compound & system & theory & highest filled level relative to the vacuum (on the atom's side) [eV] & lowest empty level relative to the vacuum (on the atom's side) [eV] \\
\hline
Na single atom + V_Se(top) in free-standing GaSe monolayer & where it lands from above, in a periodic sheet of 63 atoms & r2SCAN+rVV10 & -4.28 & -3.71 \\
one tungsten atom on an unsupported 1H-WSe$_{2}$ monolayer with a pair of selenium vacancies stacked directly above one another in the two faces & where it lands, in a periodic sheet of 79 atoms & r2SCAN+rVV10 & -4.75 & -3.96 \\
one Hf atom on free-standing monolayer h-BN with a six-atom hole (one ring) whose 6 rim atoms each carry one H & where it lands, in a periodic sheet of 72 atoms & r2SCAN+rVV10 & -3.84 & -2.53 \\
single Co atom on free-standing monolayer 1H-MoSe$_{2}$ with a V_MoSe3 vacancy complex (one Mo and three neighbouring Se, cut from the upper face) & where it lands from above, in a periodic sheet of 77 atoms & HSE06+rVV10 on r2SCAN+rVV10 geometries & -5.33 & -4.47 \\